Calculated properties

Crystal, Case, Functional, Remark, Transition level above valence band of 4H-SiC (+2/+1) [eV]
interstitial O near the interface of SiO2 on the polar faces of 4H-SiC, "0.6 Å into the amorphous SiO2 from interface 2, the C face, (000-1), of 4H-SiC against SiO2, bonded to 1 C + 2 Si at charge +2, bonded to 2 Si at charge -2", TASK, one site in one model; a metastable level in HSE06; its depth differs with its charge; the same calculation in HSE06 missed its lab check, 0.27